When W₂TaTi (F-43m, no. 216) is calculated with HSE06, the density of electronic states g(E) within roughly 0.2 eV on either side of the Fermi level is 0.930 states/eV per atom and the mean Fermi velocity ⟨vF⟩ is 6.072 10⁵ m/s. We ran HSE06 on the Ga₄Ir₅Nb(110) surface (P4/mmm, no. 123) (8.3 Å film) (remark: doubtful) and found that its density of electronic states g(E) within roughly 0.2 eV on either side of the Fermi level is 0.444 states/eV per atom. We ran rVV10 on a sheet of Ag2BrCl3 (Pm) (3 layers) and found that its density of electronic states g(E) within roughly 0.2 eV on either side of the Fermi level is 0.835 states/eV per atom. When Fe₂PrSi₂ (I4/mmm, no. 139) is calculated with MS0, the density of electronic states g(E) within roughly 0.2 eV on either side of the Fermi level is 0.692 states/eV per atom, the DOS spin polarization near EF is -5.48 % and the largest atomic spin magnetic moment is 1.998 μ_B. When the CoIrSrB₂(100) surface (I-4m2, no. 119) (5.6 Å film) is calculated with PBEsol, the density of electronic states g(E) within roughly 0.2 eV on either side of the Fermi level is 0.573 states/eV per atom. When SnMnSe₄ (P2/m, no. 10) is calculated with r2SCAN+rVV10, the density of electronic states g(E) within roughly 0.2 eV on either side of the Fermi level is 0.164 states/eV per atom, the DOS spin polarization near EF is 39.95 % and the largest atomic spin magnetic moment is 3.425 μ_B. When the (100) surface of CaRhNiSi2 (I-4m2) (5.9 Å film) is calculated with r2SCAN, the density of electronic states g(E) within roughly 0.2 eV on either side of the Fermi level is 0.492 states/eV per atom. When the (100) surface of Pt3In (I4/mmm) (4.1 Å film) is calculated with HSE06, the density of electronic states g(E) within roughly 0.2 eV on either side of the Fermi level is 0.601 states/eV per atom. We ran optPBE-vdW on the (11-20) surface of LiCeCu2P2 (P-3m1) (5.9 Å film) and found that its density of electronic states g(E) within roughly 0.2 eV on either side of the Fermi level is 1.131 states/eV per atom, its DOS spin polarization near EF is 77.70 % and its largest atomic spin magnetic moment is 0.869 μ_B. We ran HSEsol on TaBa₂S₂Se₂ (I4/mmm, no. 139) and found that its density of electronic states g(E) within roughly 0.2 eV on either side of the Fermi level is 0.442 states/eV per atom. When Pd₃Se (Cmcm, no. 63) is calculated with r2SCAN, the density of electronic states g(E) within roughly 0.2 eV on either side of the Fermi level is 0.342 states/eV per atom. We ran HSE06 on a (100) film of Ru₂TaGe (about 8 Å thick (on the ordered crystal's own axes), with Fe for the outermost Ru) and found that its density of electronic states g(E) within roughly 0.2 eV on either side of the Fermi level is 0.415 states/eV per atom, its DOS spin polarization near EF is -10.98 % and its largest atomic spin magnetic moment is 2.821 μ_B.